Task: estimate the r2SCAN+rVV10 result for a C atom (in C4H10O3P; bonded to 2 H and 2 C; C-C 1.52 to 1.53 Å) of reacted BuPO3H2 (split into C4H10O3P (on Si) and H (on O)) on dehydrated amorphous SiO₂ surface exposing strained silicon atoms and bearing 1.4 free OH groups per square nanometer (adsorption density 0.69 nm⁻²) (remark: one small patch, and a learned potential made the glass; the surface is metastable, as it has a lower form; other products may be lower).
Answer: C–H bond length 1.10 angstrom and Δz above the uppermost heavy atom of the adsorbate-free surface 2.1 angstrom